Q: What does r2SCAN+rVV10 give for RuO4 adsorbed on a full inhibitor layer of pyrrole (bound by pyrrole → C4H4N* + ½ H2; 4.0 per nm²), less one molecule per cell, on bare Cu(111) surface (A = 1.48 nm² per cell)?
A: The shortest distance from the molecule's O to the surface's Cu is 1.95 Å, the height of the precursor's Ru above the undisturbed layer's top heavy atom is -1.7 Å and the net Bader charge of the adsorbed molecule is -2.03 e.